First-principles data

## free-standing (100) slab of polar orthorhombic (Pca21) HfO$_2$ with 6 cation layers, polarization axis c, 1×2 in-plane supercell, no surface passivation, 2 Hf replaced by Dy plus 1 O vacancy per 51 Å², substitution one cation layer below the outermost
r2SCAN on r2SCAN+rVV10 geometries results
remark: the same calculation in r2SCAN+rVV10 missed its lab check; the doped film is only metastable with the dopants in the middle; includes a rearrangement of a face with the dopants in the middle
segregation energy of dysprosium relative to the middle of the film, negative if favourable: -0.179 eV per Dy

## free-standing (001) slab of monoclinic (P21/c) Hf$_{0.5}$Zr$_{0.5}$O$_2$ with 6 cation layers, planes alternating Hf and Zr, 2×1 in-plane supercell, unpassivated, 2 Dy substituting Hf plus 1 O vacancy per 53 Å² surface cell, dopants in the second cation layer from the lower-vacuum-level face of the undoped film
r2SCAN+rVV10 results
remark: this method missed its lab check
segregation energy of dysprosium relative to the middle of the film, negative if favourable: -0.050 eV per Dy